Relaxed structures from a DFT study of these cases:
- H2 adsorbed on amorphous WO3 with 4.1 OH per nm² (a model of tungsten's native oxide), carrying the product of O-H* + Ru(cymene)(chd) → O-Ru(chd)(cymene·H)*
- the reaction Ru(chd)(cymene·H)* + H2 → RuH(chd)* + cymene·H2 (with further changes of bonds) on amorphous WO3 with 4.1 OH per nm² (a model of tungsten's native oxide), carrying the product of O-H* + Ru(cymene)(chd) → O-Ru(chd)(cymene·H)*
- the reaction Ru(chd)(cymene·H)* + H2 → Ru(cymene·H)(H2)* + chd on amorphous WO3 with 4.1 OH per nm² (a model of tungsten's native oxide), carrying the product of O-H* + Ru(cymene)(chd) → O-Ru(chd)(cymene·H)*

They can include metastable forms and reference structures, such as a clean host or a free molecule. Learned potentials proposed many of the starting structures, and made any amorphous part.

A slab (C16H28O75RuW24), relaxed in r2SCAN+rVV10 with the first 41 atoms held:
144
Lattice="13 0 0 -6.5 11.2583 0 0 0 32.5" pbc="T T F"
O 9.265 6.312 6
O 4.03 7.802 6.834
O 5.083 1.396 6.901
O 6.802 7.093 6.996
W 8.525 6.497 7.505
O 9.619 2.319 7.848
W 5.19 7.299 7.954
O -4.59 11.031 8.09
O 8.461 4.839 8.161
O -3.351 7.589 8.39
W 5.209 1.922 8.495
O -0.436 8.037 8.541
O 4.078 3.421 8.591
O 6.772 2.964 8.651
O 0 2.267 8.779
O 4.562 5.848 8.786
O 1.914 5.646 9.039
W 8.707 3.062 9.056
O 5.324 8.605 9.173
O 6.236 0.538 9.312
O -2.498 9.727 9.434
O 3.776 1.086 9.534
O 7.17 6.813 9.628
W -1.751 8.041 9.59
W 3.143 4.679 9.686
W -3.952 10.958 9.659
O -5.116 9.355 10.006
O -2.032 6.262 10.066
O 8.383 1.628 10.191
O 9.856 3.882 10.182
O 2.038 3.284 10.321
W 0.402 2.379 10.408
O 1.269 0.734 10.642
W 6.707 8.163 10.662
O -0.513 4.042 10.75
W 7.045 0.512 11.014
O 11.819 1.503 11.228
O 2.555 7.682 11.188
O 1.342 10.29 11.179
O 3.686 5.254 11.291
O -0.996 8.367 11.286
O 5.702 9.835 11.377
W -1.945 4.903 11.489
O 5.253 7.292 11.629
O 5.371 0.192 11.738
O -3.502 10.415 11.786
O 9.202 5.718 11.982
O 7.705 7.858 12.199
W 5.094 11.251 12.227
W 3.58 7.033 12.358
O 7.239 1.67 12.514
O -1.015 6.117 12.459
O 3.24 1.702 12.663
O 3.437 10.984 12.692
O 10.642 3.75 12.782
O 0.592 2.841 12.917
W 3.892 0.158 12.953
W -0.753 8.141 13.157
O -2.74 7.72 13.325
W 8.761 6.754 13.354
O 0.991 8.66 13.365
O 2.351 6.001 13.476
O 3.575 8.446 13.572
O -1.379 9.693 13.646
O 12.513 0.057 13.739
O 7.211 5.863 14.031
O 4.618 5.846 14.102
O 5.322 0.919 14.232
W 6.803 1.927 14.326
O 7.944 0.003 14.438
O 8.586 2.911 14.36
O 6.029 3.485 14.389
W 2.338 9.733 14.407
O -3.693 10.905 14.537
W 0.658 3.257 14.594
O 9.673 5.533 14.604
O 2.543 3.499 14.794
O -0.655 7.166 14.835
O 8.239 8.166 14.844
W 10.081 3.733 14.917
O -0.978 4.04 14.884
O 10.828 1.789 14.984
H -1.451 6.631 14.991
W 3.047 5.313 15.104
O 3.957 10.422 15.322
H 0.424 5.837 15.365
O 0.373 1.771 15.548
O 1.046 5.085 15.526
W 6.071 5.5 15.452
W -4.613 9.76 15.607
W 11.738 0.427 15.702
O 1.777 8.994 15.855
O 6.748 10.411 16.06
O 7.078 1.795 16.238
O 4.415 4.7 16.186
H 2.253 7.532 16.182
O 2.847 6.737 16.25
O 6.066 6.988 16.273
H 7.658 1.1 16.565
H 7.258 3.566 16.637
O 9.906 3.735 16.62
O 7.129 4.539 16.634
O -3.733 9.554 17.054
O 11.5 0.665 17.42
H 4.886 9.158 17.36
H 3.467 2.613 17.539
H 2.91 10.339 17.546
H 1.466 1.197 17.567
H -0.356 3.029 17.631
H 2.033 3.628 17.666
C 2.627 2.873 18.183
C 4.515 9.146 18.382
C 1.804 1.623 18.519
C 3.157 9.857 18.491
H 3.508 0.312 18.578
H 4.42 8.082 18.63
C -0.322 3.103 18.719
H 10.462 3.271 18.665
H 2.351 9.137 18.673
H 0.073 4.106 18.945
H 3.023 3.331 19.094
H 6.577 9.476 19.126
C 2.678 0.595 19.223
C 0.56 2.008 19.279
C 11.29 2.9 19.26
C 5.541 9.743 19.316
Ru 11.579 0.667 19.541
H -4.37 10.938 19.456
C 3.156 10.891 19.587
H 8.76 0.245 19.666
H 3.094 1.003 20.149
H 8.941 2.847 20.516
C 0.348 1.598 20.587
C 11.06 2.561 20.592
C 5.177 10.074 20.634
C 3.885 10.672 20.782
H 1.066 0.953 21.078
C -0.891 1.85 21.255
C 9.741 2.804 21.255
H 5.863 10.023 21.472
H 3.564 11.054 21.744
H 9.765 3.769 21.769
H 9.503 2.04 21.997
H 11.968 1.505 22.273

A slab (C16H30O75RuW24), relaxed in r2SCAN+rVV10 with the first 41 atoms held:
146
Lattice="13 0 0 -6.5 11.2583 0 0 0 32.5" pbc="T T F"
O 9.265 6.312 6
O 4.03 7.802 6.834
O 5.083 1.396 6.901
O 6.802 7.093 6.996
W 8.525 6.497 7.505
O 9.619 2.319 7.848
W 5.19 7.299 7.954
O -4.59 11.031 8.09
O 8.461 4.839 8.161
O -3.351 7.589 8.39
W 5.209 1.922 8.495
O -0.436 8.037 8.541
O 4.078 3.421 8.591
O 6.772 2.964 8.651
O 0 2.267 8.779
O 4.562 5.848 8.786
O 1.914 5.646 9.039
W 8.707 3.062 9.056
O 5.324 8.605 9.173
O 6.236 0.538 9.312
O -2.498 9.727 9.434
O 3.776 1.086 9.534
O 7.17 6.813 9.628
W -1.751 8.041 9.59
W 3.143 4.679 9.686
W -3.952 10.958 9.659
O -5.116 9.355 10.006
O -2.032 6.262 10.066
O 8.383 1.628 10.191
O 9.856 3.882 10.182
O 2.038 3.284 10.321
W 0.402 2.379 10.408
O 1.269 0.734 10.642
W 6.707 8.163 10.662
O -0.513 4.042 10.75
W 7.045 0.512 11.014
O 11.819 1.503 11.228
O 2.555 7.682 11.188
O 1.342 10.29 11.179
O 3.686 5.254 11.291
O -0.996 8.367 11.286
O 5.7 9.835 11.375
W -1.944 4.904 11.489
O 5.253 7.292 11.629
O 5.372 0.192 11.739
O -3.502 10.415 11.787
O 9.202 5.719 11.982
O 7.706 7.858 12.198
W 5.095 11.251 12.228
W 3.58 7.032 12.358
O 7.239 1.671 12.514
O -1.014 6.117 12.459
O 3.241 1.702 12.663
O 3.438 10.984 12.694
O 10.642 3.75 12.781
O 0.593 2.842 12.914
W 3.892 0.157 12.954
W -0.752 8.142 13.157
O -2.739 7.719 13.328
W 8.761 6.754 13.354
O 0.991 8.661 13.364
O 2.351 6.001 13.477
O 3.576 8.446 13.571
O -1.379 9.693 13.646
O 12.517 0.053 13.737
O 7.209 5.866 14.033
O 4.619 5.846 14.103
O 5.322 0.919 14.233
W 6.804 1.927 14.326
O 7.944 0.003 14.439
O 8.587 2.908 14.357
O 6.031 3.485 14.391
W 2.341 9.734 14.407
O -3.694 10.905 14.537
W 0.66 3.257 14.591
O 9.671 5.531 14.604
O 2.544 3.499 14.791
O -0.651 7.166 14.835
O 8.234 8.168 14.842
W 10.082 3.732 14.913
O -0.976 4.041 14.882
O 10.833 1.789 14.973
H -1.448 6.633 14.994
W 3.049 5.313 15.104
O 3.958 10.425 15.322
H 0.426 5.835 15.367
O 0.376 1.771 15.546
O 1.048 5.084 15.528
W 6.071 5.501 15.455
W -4.615 9.761 15.606
W 11.74 0.43 15.701
O 1.782 8.991 15.854
O 6.746 10.412 16.064
O 7.082 1.796 16.24
O 4.417 4.698 16.187
H 2.258 7.535 16.181
O 2.848 6.736 16.25
O 6.061 6.989 16.276
H 7.667 1.103 16.563
H 7.277 3.573 16.63
O 9.907 3.73 16.617
O 7.136 4.543 16.634
O -3.733 9.551 17.051
O 11.497 0.68 17.417
H 4.825 9.179 17.373
H 3.477 2.544 17.519
H 2.877 10.412 17.531
H 1.462 1.156 17.578
H -0.323 3.031 17.624
H 2.061 3.583 17.651
C 2.648 2.823 18.169
C 4.442 9.183 18.392
C 1.808 1.589 18.524
C 3.1 9.928 18.481
H 3.499 0.264 18.601
H 10.496 3.316 18.65
H 4.317 8.124 18.646
H 6.267 2.233 18.737
C -0.291 3.109 18.712
H 2.274 9.23 18.656
H 0.122 4.105 18.935
H 3.061 3.282 19.072
C 2.669 0.559 19.24
C -1.685 2.934 19.248
H 6.504 9.469 19.156
C 0.57 2 19.28
C 5.472 9.761 19.333
Ru 11.559 0.698 19.538
H 6.236 2.205 19.48
H -4.388 10.91 19.48
H 8.732 0.346 19.635
C 3.112 10.968 19.571
H 3.086 0.973 20.163
H 8.96 2.916 20.494
C 0.344 1.598 20.587
C 11.074 2.604 20.581
C 5.102 10.109 20.645
C 3.824 10.739 20.775
H 1.048 0.94 21.082
C -0.892 1.876 21.25
C 9.757 2.874 21.237
H 5.777 10.047 21.491
H 9.791 3.848 21.734
H 3.502 11.134 21.732
H 9.507 2.126 21.99
H 11.956 1.536 22.269

A slab (C16H30O75RuW24), relaxed in r2SCAN+rVV10 with the first 41 atoms held:
146
Lattice="13 0 0 -6.5 11.2583 0 0 0 32.5" pbc="T T F"
O 9.265 6.312 6
O 4.03 7.802 6.834
O 5.083 1.396 6.901
O 6.802 7.093 6.996
W 8.525 6.497 7.505
O 9.619 2.319 7.848
W 5.19 7.299 7.954
O -4.59 11.031 8.09
O 8.461 4.839 8.161
O -3.351 7.589 8.39
W 5.209 1.922 8.495
O -0.436 8.037 8.541
O 4.078 3.421 8.591
O 6.772 2.964 8.651
O 0 2.267 8.779
O 4.562 5.848 8.786
O 1.914 5.646 9.039
W 8.707 3.062 9.056
O 5.324 8.605 9.173
O 6.236 0.538 9.312
O -2.498 9.727 9.434
O 3.776 1.086 9.534
O 7.17 6.813 9.628
W -1.751 8.041 9.59
W 3.143 4.679 9.686
W -3.952 10.958 9.659
O -5.116 9.355 10.006
O -2.032 6.262 10.066
O 8.383 1.628 10.191
O 9.856 3.882 10.182
O 2.038 3.284 10.321
W 0.402 2.379 10.408
O 1.269 0.734 10.642
W 6.707 8.163 10.662
O -0.513 4.042 10.75
W 7.045 0.512 11.014
O 11.819 1.503 11.228
O 2.555 7.682 11.188
O 1.342 10.29 11.179
O 3.686 5.254 11.291
O -0.996 8.367 11.286
O 5.703 9.835 11.38
W -1.945 4.901 11.492
O 5.254 7.293 11.63
O 5.37 0.196 11.737
O -3.502 10.413 11.785
O 9.204 5.717 11.983
O 7.71 7.858 12.196
W 5.095 11.252 12.229
W 3.581 7.035 12.359
O 7.242 1.672 12.512
O -1.013 6.117 12.46
O 3.232 1.7 12.662
O 3.438 10.987 12.694
O 10.64 3.753 12.787
O 0.586 2.847 12.919
W 3.89 0.158 12.951
W -0.751 8.141 13.157
O -2.737 7.714 13.334
W 8.76 6.754 13.353
O 0.991 8.661 13.371
O 2.345 6.004 13.473
O 3.573 8.448 13.573
O -1.381 9.692 13.643
O 12.512 0.062 13.741
O 7.206 5.862 14.019
O 4.612 5.852 14.095
O 5.318 0.921 14.225
W 6.798 1.932 14.32
O 7.943 0.005 14.437
O 8.583 2.908 14.376
O 6.022 3.49 14.374
W 2.339 9.737 14.412
O -3.691 10.902 14.537
W 0.653 3.262 14.595
O 9.662 5.53 14.615
O 2.538 3.504 14.793
O -0.649 7.167 14.837
O 8.226 8.165 14.832
W 10.076 3.735 14.934
O -0.984 4.042 14.89
O 10.827 1.792 14.996
H -1.449 6.639 14.999
W 3.041 5.319 15.099
O 3.959 10.426 15.325
W 6.067 5.504 15.441
H 0.42 5.845 15.36
O 0.373 1.775 15.548
O 1.041 5.092 15.523
W -4.613 9.755 15.601
W 11.742 0.429 15.706
O 1.781 9.002 15.864
O 6.752 10.412 16.06
O 7.049 1.795 16.23
O 4.414 4.707 16.178
O 2.843 6.74 16.249
H 2.253 7.539 16.183
O 6.068 6.991 16.262
H 7.635 1.114 16.576
H 7.234 3.563 16.627
O 9.911 3.728 16.639
O 7.123 4.538 16.621
O -3.732 9.531 17.045
H 4.879 9.147 17.313
O 11.52 0.662 17.428
H 1.556 1.206 17.5
H 3.534 2.659 17.475
H 2.082 3.642 17.639
H 2.927 10.354 17.594
H -0.311 3.012 17.665
C 2.697 2.889 18.134
C 4.545 9.122 18.347
H 3.641 0.346 18.448
C 1.905 1.616 18.455
C 3.201 9.847 18.518
H 8.167 2.711 18.631
H 4.447 8.056 18.58
H 2.393 9.132 18.711
C -0.234 3.064 18.752
H 10.553 3.253 18.798
H 7.516 2.49 18.919
H 3.095 3.338 19.049
H 0.168 4.064 18.981
H 6.638 9.42 19.017
C 2.818 0.594 19.118
C 0.674 1.962 19.254
C -1.6 2.851 19.344
C 5.613 9.688 19.254
H -4.2 10.919 19.345
Ru 11.678 0.613 19.549
C 3.25 10.852 19.64
H 8.866 0.213 19.767
H 3.248 0.996 20.041
C 0.504 1.506 20.55
C 5.301 9.991 20.592
C 11.226 2.48 20.679
H 9.107 2.787 20.749
C 4.022 10.597 20.801
H 1.238 0.843 20.992
C -0.705 1.739 21.272
C 9.955 2.727 21.428
H 6.018 9.915 21.402
H 3.74 10.958 21.784
H 10.026 3.684 21.952
H 9.762 1.956 22.175
H 12.192 1.365 22.285

A slab (C16H28O75RuW24), relaxed in r2SCAN+rVV10 with the first 41 atoms held:
144
Lattice="13 0 0 -6.5 11.2583 0 0 0 32.5" pbc="T T F"
O 9.265 6.312 6
O 4.03 7.802 6.834
O 5.083 1.396 6.901
O 6.802 7.093 6.996
W 8.525 6.497 7.505
O 9.619 2.319 7.848
W 5.19 7.299 7.954
O -4.59 11.031 8.09
O 8.461 4.839 8.161
O -3.351 7.589 8.39
W 5.209 1.922 8.495
O -0.436 8.037 8.541
O 4.078 3.421 8.591
O 6.772 2.964 8.651
O 0 2.267 8.779
O 4.562 5.848 8.786
O 1.914 5.646 9.039
W 8.707 3.062 9.056
O 5.324 8.605 9.173
O 6.236 0.538 9.312
O -2.498 9.727 9.434
O 3.776 1.086 9.534
O 7.17 6.813 9.628
W -1.751 8.041 9.59
W 3.143 4.679 9.686
W -3.952 10.958 9.659
O -5.116 9.355 10.006
O -2.032 6.262 10.066
O 8.383 1.628 10.191
O 9.856 3.882 10.182
O 2.038 3.284 10.321
W 0.402 2.379 10.408
O 1.269 0.734 10.642
W 6.707 8.163 10.662
O -0.513 4.042 10.75
W 7.045 0.512 11.014
O 11.819 1.503 11.228
O 2.555 7.682 11.188
O 1.342 10.29 11.179
O 3.686 5.254 11.291
O -0.996 8.367 11.286
O 5.697 9.836 11.369
W -1.942 4.906 11.487
O 5.252 7.293 11.631
O 5.37 0.188 11.735
O -3.505 10.414 11.782
O 9.201 5.717 11.983
O 7.706 7.853 12.196
W 5.1 11.25 12.229
W 3.579 7.032 12.359
O 7.234 1.663 12.516
O -1.013 6.119 12.458
O 3.242 1.705 12.651
O 3.445 10.982 12.705
O 10.644 3.752 12.778
W 3.89 0.16 12.946
O 0.593 2.855 12.906
W -0.75 8.144 13.16
O -2.74 7.713 13.336
W 8.76 6.75 13.356
O 0.99 8.667 13.382
O 2.353 6.001 13.477
O 3.576 8.446 13.574
O -1.387 9.692 13.644
O 12.539 0.04 13.729
O 7.211 5.863 14.042
O 4.62 5.846 14.108
O 5.316 0.915 14.232
W 6.798 1.923 14.329
O 8.583 2.899 14.341
O 6.03 3.483 14.392
W 2.355 9.74 14.418
O 7.946 0.001 14.452
O -3.713 10.911 14.52
W 0.661 3.264 14.584
O 9.67 5.522 14.605
O 2.544 3.5 14.791
O -0.652 7.165 14.836
O 8.215 8.176 14.827
O 10.853 1.788 14.908
W 10.078 3.718 14.898
O -0.976 4.04 14.891
H -1.447 6.626 14.986
W 3.05 5.314 15.108
O 3.973 10.441 15.324
H 0.428 5.838 15.37
O 0.399 1.767 15.531
O 1.05 5.085 15.528
W 6.068 5.498 15.462
W -4.627 9.767 15.592
W 11.756 0.451 15.688
O 1.817 8.998 15.875
O 6.739 10.418 16.082
O 7.072 1.795 16.24
O 4.413 4.689 16.19
H 2.276 7.544 16.188
O 2.851 6.732 16.256
O 6.055 6.984 16.285
H 7.621 1.078 16.575
H 7.263 3.566 16.644
O 9.886 3.69 16.6
O 7.129 4.538 16.643
O -3.715 9.549 17.017
H 2.65 11.043 17.348
O 11.499 0.784 17.387
H 4.278 9.424 17.501
H 0.112 2.93 17.563
H 2.494 2.935 17.568
H 3.692 1.661 17.705
H 1.429 0.703 17.772
C 2.893 2.176 18.241
H -2.044 3.711 18.387
C 2.655 10.611 18.351
C 3.805 9.594 18.467
H 1.684 10.12 18.472
C 0.079 3.083 18.641
C 1.824 1.168 18.684
H 0.671 3.99 18.842
H 3.424 8.614 18.776
H -3.258 10.841 18.997
H 3.333 2.686 19.103
C -1.354 3.223 19.066
H 8.574 1.277 19.279
C 0.657 1.87 19.332
C 9.289 0.462 19.363
H 5.791 9.507 19.446
C 2.445 0.079 19.547
Ru 11.395 1.008 19.493
C 4.838 10.026 19.483
H -4.783 10.57 19.822
H 9.254 3.754 20.108
C -1.75 3.04 20.39
H 2.87 0.502 20.462
C 0.26 1.601 20.632
C 9.808 0.194 20.655
C 4.423 10.559 20.717
C 9.975 3.62 20.915
H 0.778 0.85 21.216
C -0.938 2.164 21.176
H 10.174 4.606 21.342
H 9.486 0.732 21.539
H 4.981 10.433 21.638
H 9.529 3.005 21.698
H 11.774 1.93 22.195

A slab (C10H22O75RuW24), relaxed in r2SCAN+rVV10 with the first 41 atoms held:
132
Lattice="13 0 0 -6.5 11.2583 0 0 0 32.5" pbc="T T F"
O 9.265 6.312 6
O 4.03 7.802 6.834
O 5.083 1.396 6.901
O 6.802 7.093 6.996
W 8.525 6.497 7.505
O 9.619 2.319 7.848
W 5.19 7.299 7.954
O -4.59 11.031 8.09
O 8.461 4.839 8.161
O -3.351 7.589 8.39
W 5.209 1.922 8.495
O -0.436 8.037 8.541
O 4.078 3.421 8.591
O 6.772 2.964 8.651
O 0 2.267 8.779
O 4.562 5.848 8.786
O 1.914 5.646 9.039
W 8.707 3.062 9.056
O 5.324 8.605 9.173
O 6.236 0.538 9.312
O -2.498 9.727 9.434
O 3.776 1.086 9.534
O 7.17 6.813 9.628
W -1.751 8.041 9.59
W 3.143 4.679 9.686
W -3.952 10.958 9.659
O -5.116 9.355 10.006
O -2.032 6.262 10.066
O 8.383 1.628 10.191
O 9.856 3.882 10.182
O 2.038 3.284 10.321
W 0.402 2.379 10.408
O 1.269 0.734 10.642
W 6.707 8.163 10.662
O -0.513 4.042 10.75
W 7.045 0.512 11.014
O 11.819 1.503 11.228
O 2.555 7.682 11.188
O 1.342 10.29 11.179
O 3.686 5.254 11.291
O -0.996 8.367 11.286
O 5.688 9.848 11.321
W -1.935 4.926 11.461
O 5.259 7.303 11.64
O 5.374 0.177 11.739
O -3.504 10.404 11.779
O 9.219 5.737 12
O 7.724 7.863 12.196
W 5.125 11.241 12.234
O -1.011 6.116 12.448
W 3.576 7.035 12.365
O 7.227 1.675 12.507
O 3.253 1.696 12.639
O 3.474 10.947 12.712
O 10.625 3.75 12.758
W 3.885 0.149 12.948
O 0.641 2.834 12.864
W -0.733 8.148 13.171
W 8.752 6.769 13.368
O -2.728 7.694 13.405
O 0.992 8.664 13.378
O 2.372 5.996 13.479
O 3.568 8.438 13.589
O -1.387 9.689 13.649
O 6.13 11.186 13.693
O 7.226 5.859 14.044
O 4.649 5.848 14.121
O 5.311 0.908 14.234
W 6.8 1.898 14.323
O 8.602 2.859 14.333
O 6.049 3.469 14.401
W 2.376 9.754 14.442
O 1.437 11.257 14.422
W 0.705 3.265 14.543
O -3.725 10.914 14.52
O 10.965 1.739 14.575
O 9.662 5.475 14.624
O 2.589 3.512 14.748
W 10.131 3.688 14.747
O -0.919 4.075 14.791
O -0.609 7.158 14.836
O 8.176 8.211 14.823
H -1.409 6.635 15.009
W 3.082 5.315 15.117
O 3.952 10.463 15.349
H 0.474 5.819 15.398
O 0.436 1.782 15.493
W 6.095 5.468 15.474
W 11.759 0.49 15.602
O 1.093 5.066 15.554
W -4.674 9.803 15.6
O 1.798 9.015 15.883
O 6.7 10.481 16.122
O 7.105 1.783 16.233
O 4.439 4.688 16.21
O 2.874 6.755 16.229
H 2.279 7.552 16.214
O 6.128 6.938 16.32
O 10.163 3.464 16.49
H 7.704 1.104 16.56
H 7.278 3.5 16.586
O 7.189 4.482 16.614
O -3.764 9.567 17.019
O 11.372 1.125 17.179
H -0.586 3.778 17.539
H -1.282 5.927 17.557
H -2.136 7.474 17.631
H 9.223 5.671 17.708
H -0.259 3.142 17.964
C -1.9 6.568 18.191
Ru 11.004 2.885 18.279
C -3.189 5.874 18.612
H 7.986 3.965 18.828
H 8.551 1.551 18.964
H -4.203 7.744 18.998
H -1.299 6.872 19.053
C 9.24 2.302 19.342
C 9.994 4.535 19.287
C 8.968 6.794 19.505
H 3.707 11.042 19.471
C 8.749 3.712 19.564
H 7.997 6.352 19.733
C -1.826 4.165 19.966
H -0.983 4.844 20.028
C 10.385 1.834 20.054
H 11.702 0.157 20.341
C 10.637 0.377 20.279
C 11.362 2.807 20.402
H -3.516 6.996 20.448
H 8.322 3.892 20.562
H -0.715 2.507 20.883
H 10.163 0.06 21.212

A slab (C10H22O75RuW24), relaxed in r2SCAN+rVV10 with the first 41 atoms held:
132
Lattice="13 0 0 -6.5 11.2583 0 0 0 32.5" pbc="T T F"
O 9.265 6.312 6
O 4.03 7.802 6.834
O 5.082 1.396 6.901
O 6.802 7.093 6.996
W 8.525 6.497 7.505
O 9.619 2.319 7.848
W 5.19 7.299 7.954
O -4.59 11.031 8.09
O 8.461 4.839 8.161
O -3.351 7.589 8.39
W 5.209 1.922 8.495
O -0.436 8.037 8.541
O 4.078 3.421 8.591
O 6.772 2.964 8.651
O 0 2.267 8.779
O 4.562 5.848 8.786
O 1.914 5.646 9.039
W 8.707 3.062 9.056
O 5.324 8.605 9.173
O 6.236 0.538 9.312
O -2.498 9.728 9.434
O 3.776 1.086 9.534
O 7.17 6.813 9.628
W -1.751 8.041 9.59
W 3.144 4.679 9.686
W -3.952 10.958 9.659
O -5.116 9.355 10.006
O -2.032 6.262 10.066
O 8.383 1.628 10.191
O 9.856 3.882 10.182
O 2.038 3.284 10.321
W 0.402 2.379 10.408
O 1.269 0.734 10.642
W 6.707 8.163 10.662
O -0.513 4.042 10.75
W 7.045 0.512 11.014
O 11.819 1.503 11.228
O 2.555 7.682 11.188
O 1.342 10.29 11.179
O 3.686 5.254 11.291
O -0.996 8.367 11.286
O 5.688 9.848 11.319
W -1.935 4.925 11.459
O 5.26 7.303 11.641
O 5.374 0.176 11.739
O -3.504 10.403 11.779
O 9.218 5.738 11.999
O 7.723 7.863 12.197
W 5.125 11.241 12.232
O -1.011 6.116 12.448
W 3.577 7.035 12.365
O 7.229 1.674 12.508
O 3.253 1.694 12.637
O 3.474 10.947 12.71
O 10.623 3.749 12.756
W 3.885 0.147 12.948
O 0.641 2.828 12.853
W -0.733 8.146 13.171
W 8.751 6.77 13.367
O -2.728 7.693 13.406
O 0.993 8.662 13.378
O 2.373 5.995 13.478
O 3.568 8.437 13.59
O -1.387 9.687 13.649
O 6.13 11.183 13.692
O 7.228 5.856 14.046
O 4.651 5.847 14.12
O 5.311 0.907 14.233
W 6.8 1.896 14.324
O 8.603 2.858 14.337
O 6.05 3.467 14.402
W 2.374 9.751 14.443
O 1.436 11.256 14.422
W 0.707 3.26 14.532
O -3.725 10.913 14.52
O 10.965 1.737 14.571
O 9.664 5.474 14.623
O 2.59 3.508 14.737
W 10.133 3.688 14.745
O -0.917 4.072 14.782
O -0.606 7.156 14.836
O 8.175 8.211 14.824
H -1.407 6.635 15.01
W 3.083 5.31 15.115
O 3.951 10.46 15.349
H 0.475 5.812 15.397
O 0.437 1.781 15.486
W 6.095 5.465 15.473
W 11.758 0.487 15.599
O 1.094 5.059 15.551
W -4.674 9.803 15.601
O 1.795 9.014 15.883
O 6.7 10.482 16.122
O 7.104 1.779 16.233
O 4.437 4.684 16.208
O 2.872 6.751 16.226
H 2.274 7.545 16.213
O 6.126 6.934 16.321
O 10.172 3.469 16.49
H 7.695 1.093 16.56
H 7.277 3.498 16.588
O 7.187 4.479 16.616
O -3.764 9.567 17.019
O 11.371 1.126 17.174
H -0.575 3.774 17.521
H -1.291 5.902 17.486
H -2.098 7.471 17.618
H 9.225 5.698 17.739
H -0.244 3.145 17.954
C -1.862 6.551 18.155
Ru 11.019 2.887 18.275
C -3.15 5.885 18.622
H 8.01 3.989 18.838
H 8.56 1.57 18.964
H -1.216 6.826 18.994
H -4.112 7.775 19.05
C 9.254 2.315 19.344
C 10.026 4.54 19.288
C -3.937 6.82 19.55
H 3.709 11.05 19.456
C 8.775 3.728 19.57
H 8.095 6.396 19.821
C 10.399 1.837 20.049
C -1.796 4.162 19.966
H -0.948 4.835 20.031
H 11.704 0.15 20.331
C 10.64 0.378 20.267
C -1.616 2.801 20.396
H -3.376 7.012 20.469
H 8.355 3.909 20.57
H -0.694 2.493 20.874
H 10.162 0.059 21.197

A slab (C16H30O75RuW24), relaxed in r2SCAN+rVV10 with the first 41 atoms held:
146
Lattice="13 0 0 -6.5 11.2583 0 0 0 32.5" pbc="T T F"
O 9.265 6.312 6
O 4.03 7.802 6.834
O 5.083 1.396 6.901
O 6.802 7.093 6.996
W 8.525 6.497 7.505
O 9.619 2.319 7.848
W 5.19 7.299 7.954
O -4.59 11.031 8.09
O 8.461 4.839 8.161
O -3.351 7.589 8.39
W 5.209 1.922 8.495
O -0.436 8.037 8.541
O 4.078 3.421 8.591
O 6.772 2.964 8.651
O 0 2.267 8.779
O 4.562 5.848 8.786
O 1.914 5.646 9.039
W 8.707 3.062 9.056
O 5.324 8.605 9.173
O 6.236 0.538 9.312
O -2.498 9.727 9.434
O 3.776 1.086 9.534
O 7.17 6.813 9.628
W -1.751 8.041 9.59
W 3.143 4.679 9.686
W -3.952 10.958 9.659
O -5.116 9.355 10.006
O -2.032 6.262 10.066
O 8.383 1.628 10.191
O 9.856 3.882 10.182
O 2.038 3.284 10.321
W 0.402 2.379 10.408
O 1.269 0.734 10.642
W 6.707 8.163 10.662
O -0.513 4.042 10.75
W 7.045 0.512 11.014
O 11.819 1.503 11.228
O 2.555 7.682 11.188
O 1.342 10.29 11.179
O 3.686 5.254 11.291
O -0.996 8.367 11.286
O 5.703 9.836 11.38
W -1.944 4.902 11.492
O 5.254 7.293 11.63
O 5.371 0.195 11.738
O -3.502 10.413 11.786
O 9.204 5.717 11.983
O 7.71 7.857 12.195
W 5.096 11.252 12.23
W 3.581 7.035 12.359
O 7.242 1.673 12.512
O -1.013 6.117 12.46
O 3.234 1.7 12.663
O 3.439 10.986 12.695
O 10.64 3.753 12.787
O 0.586 2.847 12.917
W 3.89 0.158 12.953
W -0.751 8.141 13.157
O -2.737 7.715 13.334
W 8.76 6.753 13.354
O 0.991 8.662 13.37
O 2.345 6.005 13.473
O 3.574 8.448 13.572
O -1.381 9.692 13.643
O 12.515 0.06 13.742
O 7.206 5.863 14.021
O 4.613 5.852 14.096
O 5.319 0.921 14.228
W 6.797 1.933 14.319
O 7.943 0.005 14.437
O 8.583 2.91 14.372
O 6.021 3.49 14.373
W 2.34 9.738 14.411
O -3.693 10.903 14.538
W 0.654 3.263 14.594
O 9.663 5.53 14.615
O 2.539 3.504 14.79
O -0.65 7.167 14.838
O 8.224 8.168 14.83
W 10.077 3.734 14.931
O -0.983 4.043 14.89
O 10.829 1.792 14.988
H -1.449 6.64 14.999
W 3.041 5.319 15.099
O 3.959 10.428 15.325
W 6.066 5.505 15.442
H 0.42 5.843 15.363
O 0.374 1.776 15.548
O 1.042 5.09 15.525
W -4.616 9.756 15.602
W 11.742 0.432 15.705
O 1.784 9.001 15.863
O 6.75 10.413 16.064
O 7.057 1.8 16.23
O 4.413 4.706 16.179
O 2.843 6.741 16.247
H 2.254 7.542 16.181
O 6.067 6.993 16.263
H 7.661 1.134 16.573
H 7.234 3.563 16.625
O 9.91 3.723 16.637
O 7.122 4.538 16.621
O -3.732 9.528 17.043
H 4.823 9.163 17.324
O 11.514 0.674 17.425
H 3.536 2.603 17.444
H 1.55 1.168 17.503
H 2.096 3.603 17.613
H 2.898 10.419 17.585
H -0.286 3.012 17.654
C 2.708 2.849 18.11
C 4.482 9.154 18.357
H 3.63 0.302 18.453
C 1.907 1.587 18.451
C 3.151 9.908 18.514
H 8.202 2.712 18.605
H 4.36 8.092 18.599
C -0.208 3.069 18.741
H 2.326 9.211 18.7
H 10.583 3.304 18.788
H 7.564 2.505 18.927
H 3.12 3.302 19.016
H 0.214 4.062 18.964
H 6.577 9.421 19.035
C 2.814 0.566 19.124
C 0.681 1.954 19.249
C -1.578 2.886 19.334
C 5.555 9.708 19.265
H -4.211 10.898 19.363
Ru 11.659 0.641 19.545
C 3.212 10.916 19.631
H 8.839 0.294 19.751
H 3.25 0.976 20.04
C 0.502 1.502 20.545
C 5.243 10.025 20.6
C 11.242 2.522 20.67
H 9.134 2.896 20.736
C 3.973 10.654 20.799
H 1.223 0.828 20.989
C -0.705 1.76 21.264
C 9.977 2.798 21.417
H 5.954 9.942 21.414
H 3.692 11.026 21.777
H 10.077 3.746 21.954
H 9.756 2.025 22.154
H 12.184 1.39 22.278
